{"compound": "NbWCN", "space_group": "P3m1", "method": "PET-OMAD-S (machine-learned potential)", "cell volume per atom [A^3/atom]": 10.6}
{"compound": "BaSrRu2O6", "space_group": "Imm2", "method": "PET-OMat-S (machine-learned potential)", "cell volume per atom [A^3/atom]": 12.9}
{"compound": "La2TiO5", "space_group": "Pnma", "system": "-1% uniaxial strain along [100]", "method": "PBE", "electron band mass [m0]": 2.27}
{"compound": "ZrMo2Nb2N5", "space_group": "Imm2", "method": "PET-OMat-S (machine-learned potential)", "lowest optical phonon frequency at Γ (imaginary shown as negative) [cm⁻¹]": -211.8}
{"compound": "Hg2TeS", "space_group": "P4/mmm", "system": "at 1 GPa", "method": "PBE", "electronic density of states near the Fermi level (within about 0.2 eV) [states/eV per atom]": 0.425, "average band velocity magnitude at EF [10⁵ m/s]": 6.935}
{"compound": "GeSi2O6", "space_group": "C222", "method": "LAK", "electron band mass [m0]": 0.51}
{"compound": "HfSnO4", "space_group": "Cmmm", "system": "+3% strain along [100], no Poisson relaxation", "method": "GW (G0W0@PBE)", "theoretical bandgap [eV]": 3.34}
{"compound": "WTeO6", "space_group": "P4mm", "method": "vdW-DF-cx", "electron band mass [m0]": 0.31}
{"compound": "ZrPtSe4", "space_group": "P-3m1", "system": "ε_[11-20] = -3%, uniaxial", "method": "PBE+D3(BJ)", "cell volume per atom [A^3/atom]": 21.9}
{"compound": "CaPbTi2O6", "space_group": "Pmm2", "method": "PBE", "formation energy per atom [eV/atom]": -2.72}
{"compound": "SnSi4C5", "space_group": "P3m1", "method": "r²SCAN", "electron band mass [m0]": 0.36}
{"compound": "Pb4BeS4Se", "space_group": "Cm", "method": "PET-OMat-S (machine-learned potential)", "G_Hill [GPa]": 13.91, "polycrystalline Young's modulus (Hill) [GPa]": 35.20, "VRH Poisson's ratio": 0.265, "speed of sound (longitudinal, polycrystalline) [km/s]": 2.605, "vt (polycrystal) [km/s]": 1.473, "elastic-constant Debye temperature TD [K]": 162.5}